Calculated properties

NbWMo2 (Cmm2), v(Mo)^{×} defect (14-fold site), supercell size: 36 atoms, reference: pure elements by r²SCAN (remark: doubtful: it includes the strain energy of another functional's geometry) -> defect formation energy 3.97 eV
VNiSi (F-43m), neutral vanadium self-interstitial, supercell size: 24 atoms, reference: pure elements by optB86b-vdW (remark: doubtful: it includes the strain energy of another functional's geometry) -> defect formation energy 0.23 eV
Bi3SbSTe5 (P1), v(Bi)^{×} defect (site 3 of 3), supercell size: 30 atoms, reference: pure elements by SevenNet-0+D3(BJ) (machine-learned potential) -> defect formation energy 1.33 eV
GaAlO3 (R32), neutral Al vacancy, 40-atom cell, from the pure elements by PBE (remark: doubtful: it includes the strain energy of another functional's geometry) -> defect formation energy 11.76 eV